First-principles data

| Crystal | Functional | Result |
|---|---|---|
| monoclinic Ba3P14 (010)/monoclinic TiS3 (001) heterointerface | r²SCAN+rVV10 with HSE06 band edges | valence band lineup (Ba3P14 measured from TiS3) 0.376 eV; conduction band lineup (Ba3P14 measured from TiS3) 1.72 eV |
| interface of Sr0.5Pb0.5SnO3 with SrSnO3, pseudomorphic on Ba0.5Ca0.5HfO3(001) | a dielectric-dependent hybrid+SOC | valence band lineup (Sr0.5Pb0.5SnO3 measured from SrSnO3) 1.03 eV; calculated energy gap of Sr0.5Pb0.5SnO3 3.24 eV; calculated energy gap of SrSnO3 4.13 eV |